| formula | system | method | remark | result |
|---|---|---|---|---|
| I-adsorbed W(110) (θ = 4.7 I/nm², initially adsorbate-free surface) | periodic surface cell, 0.85 nm² in area | r²SCAN+rVV10 | - | mean QTAIM (Bader) atomic charge in the starting surface, surface W subsequently bonded to 1 added I -0.07 e; ⟨q_Bader⟩ after modification, surface W coordinated by 1 added I 0.09 e; starting mean length of the surviving W–W back bonds at surface W to which 1 added I will be bonded 2.717 Å; dbb(W–W), mean over intact back bonds, after modification, surface W bonded to 1 added I 2.723 Å |
| 4H-SiC(11-20) with 14.9 H per nm² adsorbed onto the initially bare surface | periodic surface cell, 1.07 nm² in area | r²SCAN+rVV10 | - | mean QTAIM (Bader) atomic charge in the starting surface, surface Si subsequently bonded to 1 added H 2.75 e; ⟨q_Bader⟩ after modification, surface Si coordinated by 1 added H 2.88 e; average initial length of the Si–C back bonds left unbroken by the modification, for surface Si atoms that bond to 1 added H 1.792 Å; mean d(Si–C) of intact back bonds, post-modification, surface Si with 1 added H 1.870 Å |
| Ir(111)-O(2×2) at θ_O = 1/4 ML in fcc sites, after 15.7 nm⁻² of F adsorb | periodic surface cell, 1.02 nm² in area | r²SCAN+rVV10 | a rebuilt layer, which a real surface needn't reach | mean QTAIM (Bader) atomic charge in the starting surface, surface Ir subsequently bonded to 1 added F 0.16 e; ⟨q_Bader⟩ after modification, surface Ir coordinated by 1 added F 0.43 e; mean length of the intact back bonds to Ir, O before the modification (surface Ir bonded to 1 F of the added atoms) 2.687 Å; mean length of the intact back bonds to Ir, O after the modification (surface Ir bonded to 1 F of the added atoms) 2.663 Å |
| germanium (100)-(2×1) with a single hydrogen on each dimer atom, after 4.7 H per nm² are replaced by bromine | periodic surface cell, 1.28 nm² in area | r²SCAN+rVV10 | - | mean QTAIM (Bader) atomic charge in the starting surface, surface Ge subsequently bonded to 1 added Br 0.31 e; ⟨q_Bader⟩ after modification, surface Ge coordinated by 1 added Br 0.41 e; starting mean length of the surviving Ge–Ge back bonds at surface Ge to which 1 added Br will be bonded 2.463 Å; dbb(Ge–Ge), mean over intact back bonds, after modification, surface Ge bonded to 1 added Br 2.472 Å |